First-principles data

Pb4Sn2Se4TeS (Amm2, orthorhombic)
functional: PBE
remark: doubtful: it includes the strain energy of another functional's geometry
ΔE_mix vs. I4mm Pb2SnSe2Te and I4mm Pb2SnSe2S: 8.979 meV per atom